HSE06 hybrid DFT run on K2Zn13Te14 in Cmm2, no. 35 finished: calculated band gap = 0.00 eV
r2SCAN meta-GGA run on NiPt2Sn6 in P-3m1, no. 164 finished: calculated band gap = 0.00 eV
HSE06 hybrid DFT run on SrBON in P21/c finished: calculated band gap = 4.75 eV
r2SCAN meta-GGA run on Fe3Rh2Ga in P-3m1 finished: calculated band gap = 0.00 eV